{"compound": "NbI₂Cl₂", "space_group": "Immm, #71", "system": "temperature: 900, bands: hse06, carriers: holes, doping: 19", "method": "strained cells' stresses (r²SCAN+rVV10)", "longitudinal modulus, as AMSET was given it [GPa]": 35}
{"compound": "BeSnP₂", "space_group": "I-42d, #122", "method": "strained cells' stresses (r²SCAN)", "longitudinal modulus, as AMSET was given it [GPa]": 150}
{"compound": "barium hydride (BaH₂)", "space_group": "Pnma, #62", "method": "strained cells' stresses (r²SCAN)", "longitudinal modulus, as AMSET was given it [GPa]": 55}
{"compound": "ScInSe₃", "space_group": "Cmc2₁, #36", "method": "strained cells' stresses (r²SCAN+rVV10)", "longitudinal modulus, as AMSET was given it [GPa]": 56}
{"compound": "CdSbS₂Br", "space_group": "C2/m, #12", "method": "strained cells' stresses (r²SCAN+rVV10)", "longitudinal modulus, as AMSET was given it [GPa]": 69}
{"compound": "ordered CdTe₀.₂₅Se₀.₇₅", "space_group": "I-42m, #121", "system": "temperature: 300, bands: hse06, carriers: electrons, doping: 19", "method": "strained cells' stresses (r²SCAN+rVV10)", "longitudinal modulus, as AMSET was given it [GPa]": 70}
{"compound": "KNaTe", "space_group": "Pnma, #62", "method": "strained cells' stresses (r²SCAN)", "longitudinal modulus, as AMSET was given it [GPa]": 34}
{"compound": "Cu₂BeGeS₄", "space_group": "I-4, #82", "system": "temperature: 600, bands: hse06, carriers: electrons, doping: 19", "method": "strained cells' stresses (r²SCAN)", "longitudinal modulus, as AMSET was given it [GPa]": 149}
{"compound": "ordered Ga₀.₅Al₀.₅Sb", "space_group": "R3m, #160", "method": "strained cells' stresses (r²SCAN)", "longitudinal modulus, as AMSET was given it [GPa]": 99}
{"compound": "MgAl2Te4", "space_group": "I-4", "system": "temperature: 300, carriers: electrons, doping: 19", "method": "strained cells' stresses (r²SCAN+rVV10)", "longitudinal modulus, as AMSET was given it [GPa]": 55}
{"compound": "Al2SnTe", "space_group": "I-42d", "method": "strained cells' stresses (r²SCAN+rVV10)", "longitudinal modulus, as AMSET was given it [GPa]": 83}
{"compound": "half-Heusler ScNiBi", "method": "strained cells' stresses (r²SCAN+rVV10)", "longitudinal modulus, as AMSET was given it [GPa]": 187}